Task: estimate the HSE06 on r2SCAN geometries result for an O atom (of a hydroxyl; neighbours Zn at 2.06 Å (which has 4 O), In at 2.11 Å (5 O), Zn at 2.26 Å (5 O); H at 0.978 Å; 0.98 Å from the defect) at interstitial H (charge +1; as a hydroxyl; nearest metals Zn at 2.2 Å, Ga at 2.4 Å, Zn at 2.6 Å, Zn at 2.7 Å and In at 2.7 Å) in amorphous InGaZnO4 (cooled at 270 K/ps) (remark: such values missed their lab check; a learned potential made the glass; the sign means little, as η is near 1).
Answer: oxygen-17 quadrupolar coupling C_Q -5.48 MHz and EFG asymmetry parameter η 0.94